formula & space group & case & method & remark & result \\
\hline
zinc-blende Si0.5Ge0.5 & F-43m, cubic & P-vacancy pair (P_{Ge}–Va_{Si}), ordered alloy, lowest-energy configuration for each charge state & HSE & a charge isn't stable at this strain; not checked against measurements & thermodynamic transition level +1/0 above the valence band edge for -2% biaxial strain on (001), in the most stable defect orientation -0.039 eV \\
diamond-cubic Ge & Fd-3m & vacancy of Ge, in its lowest form at each charge & HSE & the spin is unsure; a charge isn't stable at this strain & thermodynamic transition level -1/-2 above the valence band edge for -2% biaxial strain on (001), in the most stable defect orientation 0.137 eV \\
diamond cubic elemental silicon & - & As–vacancy pair (E center) (As_{Si}–Va_{Si}), lowest-energy configuration for each charge state & HSE & the spin is unsure; it may have changed its form & thermodynamic transition level 0/-1 above the valence band edge for -2% biaxial strain on (001), in the most stable defect orientation 0.682 eV; (0/-1) charge transition level above the VBM at -1% strain under uniaxial stress along [110], most favorable defect orientation 0.719 eV \\
zinc-blende GaAs & F-43m & vacancy of Ga, in its lowest form at each charge & HSE & it may have changed its form & thermodynamic transition level -2/-3 above the valence band edge for -2% biaxial strain on (001), in the most stable defect orientation 0.683 eV \\
zinc-blende ZnS & F-43m & vacancy of S next to a vacancy of S, in its lowest form at each charge & HSE & it may have changed its form; not checked against measurements & thermodynamic transition level +2/0 above the valence band edge for -2% biaxial strain on (001), in the most stable defect orientation 1.635 eV; (+2/0) charge transition level above the VBM at -1% strain under uniaxial stress along [110], most favorable defect orientation 1.744 eV \\
bixbyite diindium trioxide & Ia-3, cubic & F-F pair (F_{O}–F_{i}), lowest-energy configuration for each charge state & HSE & the supercell may bias an open shell's anisotropy; it may have changed its form; not checked against measurements & thermodynamic transition level +1/0 above the valence band edge for -2% biaxial strain on (001), in the most stable defect orientation 0.370 eV \\
B3 aluminium arsenide & - & vacancy-H pair (Va_{As}–H_{i}), lowest-energy configuration for each charge state & HSE & it may have changed its form; not checked against measurements & thermodynamic transition level +2/0 above the valence band edge for -2% biaxial strain on (001), in the most stable defect orientation 0.583 eV \\
zinc-blende gallium monophosphide & - & vacant Ga site (Va_{Ga}), lowest-energy configuration for each charge state & HSE & it may have changed its form; not checked against measurements & thermodynamic transition level -1/-2 above the valence band edge for -2% biaxial strain on (001), in the most stable defect orientation 0.799 eV \\
diamond (carbon) & - & As-O pair (As_{C}–O_{C}), lowest-energy configuration for each charge state & HSE & the pair may not be bound; a charge isn't stable at this strain & thermodynamic transition level +2/+1 above the valence band edge for -2% biaxial strain on (001), in the most stable defect orientation -0.335 eV; thermodynamic transition level +2/+1 above the valence band edge for +2% biaxial strain on (001), in the most stable defect orientation -0.021 eV \\